Relaxed structures from a DFT study of the reaction SnCl2(g) + H* → SnHCl2* (insertion in a surface bond) at a surface Ge atom on H-covered Ge(001)-2×1

They can include metastable forms and reference structures, such as a clean host or a free molecule. Learned potentials proposed many of the starting structures, and made any amorphous part.

A slab (Cl2Ge112H48Sn), relaxed in r2SCAN+rVV10 with the first 64 atoms held:
163
Lattice="16.001 0 0 0 16.001 0 0 0 27.5" pbc="T T F"
H 2 0.829 6
H 6 0.829 6
H 10.001 0.829 6
H 14.001 0.829 6
H 2 3.171 6
H 6 3.171 6
H 10.001 3.171 6
H 14.001 3.171 6
H 2 4.829 6
H 6 4.829 6
H 10.001 4.829 6
H 14.001 4.829 6
H 2 7.171 6
H 6 7.171 6
H 10.001 7.171 6
H 14.001 7.171 6
H 2 8.83 6
H 6 8.83 6
H 10.001 8.83 6
H 14.001 8.83 6
H 2 11.172 6
H 6 11.172 6
H 10.001 11.172 6
H 14.001 11.172 6
H 2 12.83 6
H 6 12.83 6
H 10.001 12.83 6
H 14.001 12.83 6
H 2 15.172 6
H 6 15.172 6
H 10.001 15.172 6
H 14.001 15.172 6
Ge 2 2 7
Ge 6 2 7
Ge 10.001 2 7
Ge 14.001 2 7
Ge 2 6 7
Ge 6 6 7
Ge 10.001 6 7
Ge 14.001 6 7
Ge 2 10.001 7
Ge 6 10.001 7
Ge 10.001 10.001 7
Ge 14.001 10.001 7
Ge 2 14.001 7
Ge 6 14.001 7
Ge 10.001 14.001 7
Ge 14.001 14.001 7
Ge 0 2 8.414
Ge 4 2 8.414
Ge 8.001 2 8.414
Ge 12.001 2 8.414
Ge 0 6 8.414
Ge 4 6 8.414
Ge 8.001 6 8.414
Ge 12.001 6 8.414
Ge 0 10.001 8.414
Ge 4 10.001 8.414
Ge 8.001 10.001 8.414
Ge 12.001 10.001 8.414
Ge 0 14.001 8.414
Ge 4 14.001 8.414
Ge 8.001 14.001 8.414
Ge 12.001 14.001 8.414
Ge 4.033 0 9.824
Ge 7.967 0 9.824
Ge 12.032 0 9.82
Ge 15.973 0 9.82
Ge 4.032 4 9.824
Ge 7.963 4.002 9.825
Ge 12.03 4 9.819
Ge 15.975 3.999 9.818
Ge 4.032 8 9.827
Ge 7.964 8.001 9.827
Ge 12.03 8 9.822
Ge 15.975 8.001 9.821
Ge 4.032 12 9.824
Ge 7.963 12 9.825
Ge 12.03 12.001 9.819
Ge 15.975 12.002 9.818
Ge 2.002 0 11.149
Ge 10.001 0 11.146
Ge 9.997 3.998 11.147
Ge 9.997 12.003 11.147
Ge 2.001 4.002 11.151
Ge 2.002 8 11.155
Ge 9.998 8 11.152
Ge 2.002 11.999 11.151
Ge 6.001 0 11.327
Ge 14.003 0 11.311
Ge 5.996 4.006 11.332
Ge 14.003 3.992 11.304
Ge 5.999 8 11.336
Ge 14.003 8 11.31
Ge 5.996 11.995 11.332
Ge 14.003 12.009 11.304
Ge 2.001 2 12.51
Ge 10.002 1.999 12.511
Ge 2.007 5.999 12.517
Ge 9.997 5.998 12.516
Ge 2.007 10.002 12.518
Ge 9.997 10.002 12.516
Ge 2.001 14 12.51
Ge 10.001 14.002 12.511
Ge 5.997 2.003 12.791
Ge 14.006 1.997 12.771
Ge 5.979 6.004 12.809
Ge 14.012 5.989 12.754
Ge 5.98 9.997 12.809
Ge 14.012 10.012 12.754
Ge 5.997 13.998 12.791
Ge 14.006 14.004 12.771
Ge 11.907 5.978 14.043
Ge 11.907 10.023 14.043
Ge 0.116 1.999 14.066
Ge 3.876 2.004 14.079
Ge 8.123 1.999 14.074
Ge 11.892 1.994 14.061
Ge 0.108 5.993 14.054
Ge 3.865 6.007 14.111
Ge 8.108 5.964 14.091
Ge 0.108 10.008 14.054
Ge 3.866 9.993 14.111
Ge 8.108 10.037 14.091
Ge 0.116 14.002 14.065
Ge 3.876 13.996 14.079
Ge 8.123 14.002 14.075
Ge 11.892 14.006 14.061
Ge 8.853 8 15.22
Ge 0.747 0 15.328
Ge 3.243 0 15.333
Ge 8.761 0 15.334
Ge 11.256 0 15.328
Ge 0.738 3.999 15.326
Ge 3.232 3.996 15.35
Ge 11.271 3.993 15.325
Ge 0.706 8 15.307
Ge 11.339 8 15.285
Ge 0.738 12.001 15.326
Ge 3.232 12.005 15.35
Ge 11.271 12.007 15.326
Ge 8.78 3.981 15.355
Ge 3.19 8 15.36
Ge 8.78 12.019 15.355
H 0.145 8 16.74
H 0.206 -0.001 16.768
H 3.773 0 16.777
H 8.23 0 16.778
H 11.798 0 16.768
H 0.186 4 16.762
H 3.745 3.974 16.796
H 8.265 3.972 16.8
H 11.82 4.002 16.763
H 3.631 8.001 16.823
H 8.483 8 16.793
H 11.8 8.001 16.753
H 0.186 12 16.762
H 3.745 12.028 16.796
H 8.265 12.027 16.8
H 11.82 11.999 16.763
Cl 5.985 6.171 17.137
Cl 5.984 9.826 17.136
Sn 7.076 7.999 18.282

A slab (Cl2Ge112H48Sn), relaxed in r2SCAN+rVV10 with the first 64 atoms held:
163
Lattice="16.001 0 0 0 16.001 0 0 0 27.5" pbc="T T F"
H 2 0.829 6
H 6 0.829 6
H 10.001 0.829 6
H 14.001 0.829 6
H 2 3.171 6
H 6 3.171 6
H 10.001 3.171 6
H 14.001 3.171 6
H 2 4.829 6
H 6 4.829 6
H 10.001 4.829 6
H 14.001 4.829 6
H 2 7.171 6
H 6 7.171 6
H 10.001 7.171 6
H 14.001 7.171 6
H 2 8.83 6
H 6 8.83 6
H 10.001 8.83 6
H 14.001 8.83 6
H 2 11.172 6
H 6 11.172 6
H 10.001 11.172 6
H 14.001 11.172 6
H 2 12.83 6
H 6 12.83 6
H 10.001 12.83 6
H 14.001 12.83 6
H 2 15.172 6
H 6 15.172 6
H 10.001 15.172 6
H 14.001 15.172 6
Ge 2 2 7
Ge 6 2 7
Ge 10.001 2 7
Ge 14.001 2 7
Ge 2 6 7
Ge 6 6 7
Ge 10.001 6 7
Ge 14.001 6 7
Ge 2 10.001 7
Ge 6 10.001 7
Ge 10.001 10.001 7
Ge 14.001 10.001 7
Ge 2 14.001 7
Ge 6 14.001 7
Ge 10.001 14.001 7
Ge 14.001 14.001 7
Ge 0 2 8.414
Ge 4 2 8.414
Ge 8.001 2 8.414
Ge 12.001 2 8.414
Ge 0 6 8.414
Ge 4 6 8.414
Ge 8.001 6 8.414
Ge 12.001 6 8.414
Ge 0 10.001 8.414
Ge 4 10.001 8.414
Ge 8.001 10.001 8.414
Ge 12.001 10.001 8.414
Ge 0 14.001 8.414
Ge 4 14.001 8.414
Ge 8.001 14.001 8.414
Ge 12.001 14.001 8.414
Ge 4.031 0 9.821
Ge 7.969 0.001 9.822
Ge 12.035 0.001 9.819
Ge 15.971 0 9.821
Ge 4.028 3.999 9.819
Ge 7.967 4 9.82
Ge 12.037 3.998 9.817
Ge 15.971 3.999 9.82
Ge 4.031 8.002 9.825
Ge 7.968 8.003 9.825
Ge 12.031 8.003 9.825
Ge 15.971 8.002 9.824
Ge 4.03 11.999 9.824
Ge 7.967 11.999 9.826
Ge 12.03 11.998 9.825
Ge 15.971 12 9.824
Ge 10.004 0.001 11.142
Ge 1.999 3.999 11.149
Ge 10.004 3.992 11.137
Ge 2.001 15.999 11.149
Ge 2 8.005 11.154
Ge 9.999 8.012 11.155
Ge 2.001 11.997 11.154
Ge 9.998 11.996 11.156
Ge 5.999 -0.001 11.319
Ge 14.003 0 11.317
Ge 5.995 3.995 11.314
Ge 14.004 3.997 11.315
Ge 6 8.011 11.326
Ge 14 8.004 11.322
Ge 5.998 11.998 11.327
Ge 14 12.001 11.321
Ge 2 1.999 12.511
Ge 10.002 1.999 12.509
Ge 1.998 6 12.51
Ge 10.016 5.995 12.491
Ge 2.007 10.001 12.525
Ge 9.991 10.002 12.543
Ge 2.001 14 12.513
Ge 10.008 14.005 12.503
Ge 5.997 1.999 12.781
Ge 14.003 1.999 12.78
Ge 5.981 5.998 12.767
Ge 14.007 5.996 12.773
Ge 5.989 10.005 12.807
Ge 14 10.004 12.788
Ge 5.998 14.002 12.782
Ge 14.002 14.003 12.78
Ge 8.112 5.962 14.023
Ge 0.118 1.998 14.071
Ge 3.88 1.998 14.072
Ge 8.118 1.995 14.068
Ge 11.884 1.995 14.068
Ge 0.117 5.999 14.069
Ge 3.875 6.003 14.076
Ge 11.892 5.991 14.06
Ge 0.117 10.002 14.074
Ge 3.878 10.002 14.106
Ge 8.097 10.047 14.121
Ge 11.887 10.017 14.091
Ge 0.117 14.001 14.069
Ge 3.881 13.996 14.076
Ge 8.125 14.003 14.051
Ge 11.886 13.999 14.067
Ge 8.798 7.975 15.222
Ge 0.75 3.999 15.331
Ge 3.246 3.998 15.331
Ge 8.76 3.995 15.323
Ge 11.254 3.998 15.327
Ge 0.744 7.998 15.331
Ge 3.237 7.994 15.349
Ge 11.291 7.992 15.333
Ge 0.746 12.004 15.335
Ge 0.751 15.999 15.332
Ge 3.247 15.998 15.333
Ge 8.753 15.995 15.324
Ge 11.248 15.997 15.329
Ge 3.241 12.008 15.353
Ge 8.762 12.047 15.369
Ge 11.253 12.017 15.356
H 8.239 7.778 16.719
H 0.214 -0.001 16.773
H 3.782 0.002 16.775
H 11.783 0 16.771
H 0.214 4 16.773
H 3.781 4.001 16.774
H 8.211 4.027 16.761
H 11.783 4.006 16.772
H 0.199 7.991 16.77
H 3.751 7.965 16.795
H 11.764 7.96 16.792
H 0.199 12.007 16.772
H 3.758 12.03 16.798
H 11.812 12.037 16.786
H 8.21 12.138 16.788
H 8.214 15.992 16.765
Cl 6.115 10.032 17.266
Cl 9.62 10.025 18.354
Sn 7.654 8.635 18.505

A slab (Cl2Ge112H48Sn), relaxed in r2SCAN+rVV10 with the first 64 atoms held:
163
Lattice="16.001 0 0 0 16.001 0 0 0 27.5" pbc="T T F"
H 2 0.829 6
H 6 0.829 6
H 10.001 0.829 6
H 14.001 0.829 6
H 2 3.171 6
H 6 3.171 6
H 10.001 3.171 6
H 14.001 3.171 6
H 2 4.829 6
H 6 4.829 6
H 10.001 4.829 6
H 14.001 4.829 6
H 2 7.171 6
H 6 7.171 6
H 10.001 7.171 6
H 14.001 7.171 6
H 2 8.83 6
H 6 8.83 6
H 10.001 8.83 6
H 14.001 8.83 6
H 2 11.172 6
H 6 11.172 6
H 10.001 11.172 6
H 14.001 11.172 6
H 2 12.83 6
H 6 12.83 6
H 10.001 12.83 6
H 14.001 12.83 6
H 2 15.172 6
H 6 15.172 6
H 10.001 15.172 6
H 14.001 15.172 6
Ge 2 2 7
Ge 6 2 7
Ge 10.001 2 7
Ge 14.001 2 7
Ge 2 6 7
Ge 6 6 7
Ge 10.001 6 7
Ge 14.001 6 7
Ge 2 10.001 7
Ge 6 10.001 7
Ge 10.001 10.001 7
Ge 14.001 10.001 7
Ge 2 14.001 7
Ge 6 14.001 7
Ge 10.001 14.001 7
Ge 14.001 14.001 7
Ge 0 2 8.414
Ge 4 2 8.414
Ge 8.001 2 8.414
Ge 12.001 2 8.414
Ge 0 6 8.414
Ge 4 6 8.414
Ge 8.001 6 8.414
Ge 12.001 6 8.414
Ge 0 10.001 8.414
Ge 4 10.001 8.414
Ge 8.001 10.001 8.414
Ge 12.001 10.001 8.414
Ge 0 14.001 8.414
Ge 4 14.001 8.414
Ge 8.001 14.001 8.414
Ge 12.001 14.001 8.414
Ge 4.032 0 9.823
Ge 7.97 0 9.823
Ge 12.032 0 9.822
Ge 15.969 0 9.823
Ge 4.03 4 9.821
Ge 7.969 4.001 9.822
Ge 12.034 4 9.822
Ge 15.969 4 9.822
Ge 4.031 8 9.823
Ge 7.971 8.001 9.824
Ge 12.032 8 9.824
Ge 15.968 8.001 9.824
Ge 4.03 12.001 9.821
Ge 7.969 12.001 9.822
Ge 12.034 12 9.822
Ge 15.969 12.001 9.822
Ge 2 0 11.149
Ge 10.001 0 11.148
Ge 1.999 3.999 11.149
Ge 10.001 3.996 11.146
Ge 1.999 12.001 11.149
Ge 10.001 12.005 11.146
Ge 1.999 8 11.15
Ge 10.001 8.001 11.155
Ge 6 0 11.32
Ge 14.001 0 11.321
Ge 5.998 3.996 11.317
Ge 14.002 3.998 11.321
Ge 6.002 8.001 11.32
Ge 14 8 11.325
Ge 5.998 12.005 11.317
Ge 14.002 12.002 11.321
Ge 1.999 2 12.513
Ge 10.002 1.999 12.512
Ge 1.998 6 12.512
Ge 10.01 5.994 12.513
Ge 1.998 10.001 12.513
Ge 10.01 10.007 12.513
Ge 1.999 14.001 12.513
Ge 10.002 14.002 12.512
Ge 6.002 1.999 12.784
Ge 13.998 1.999 12.784
Ge 5.993 5.997 12.777
Ge 14 5.997 12.784
Ge 5.993 10.004 12.778
Ge 14 10.004 12.784
Ge 6.002 14.002 12.784
Ge 13.998 14.001 12.784
Ge 0.117 2 14.072
Ge 3.882 1.999 14.071
Ge 8.121 2.001 14.07
Ge 11.881 2.004 14.075
Ge 0.117 5.999 14.074
Ge 3.879 5.998 14.073
Ge 8.113 5.963 14.063
Ge 11.886 5.99 14.081
Ge 0.118 10.002 14.074
Ge 3.879 10.002 14.073
Ge 8.112 10.038 14.064
Ge 11.886 10.01 14.081
Ge 0.117 14.001 14.072
Ge 3.882 14.001 14.071
Ge 8.121 14 14.07
Ge 11.881 13.997 14.074
Ge 8.797 8 15.233
Ge 0.752 0 15.333
Ge 3.247 0 15.333
Ge 8.754 0 15.33
Ge 11.249 0 15.331
Ge 0.751 3.999 15.335
Ge 3.247 3.998 15.334
Ge 0.75 8 15.334
Ge 3.247 8 15.331
Ge 11.298 8 15.345
Ge 0.751 12.002 15.335
Ge 3.247 12.003 15.334
Ge 8.759 3.985 15.355
Ge 11.253 3.996 15.355
Ge 8.759 12.016 15.355
Ge 11.253 12.005 15.355
H 8.13 8 16.694
H 0.216 -0.001 16.775
H 3.784 0 16.775
H 8.215 0 16.77
H 11.783 0 16.773
H 0.216 3.999 16.777
H 3.785 4.001 16.775
H 8.19 3.981 16.78
H 11.801 3.981 16.788
H 0.218 8 16.777
H 3.787 8.001 16.773
H 11.821 8 16.779
H 0.216 12.001 16.777
H 3.785 12.001 16.775
H 8.189 12.019 16.779
H 11.801 12.022 16.788
Cl 10.023 6.177 18.444
Cl 10.027 9.823 18.441
Sn 8.478 8.002 18.755
